Computed values

tetragonal Mg2ZnCdTe4 (I-4) | DFT (PBEsol) | hole effective mass (harmonic mean over directions): 0.288 m_0 | enthalpy of mixing ΔH_mix from the I-42d end members MgZnTe2 and MgCdTe2: 1.548 meV/atom
cubic LiTaRuSi (F-43m) | r²SCAN-L | hole effective mass (harmonic mean over directions): 0.633 m_0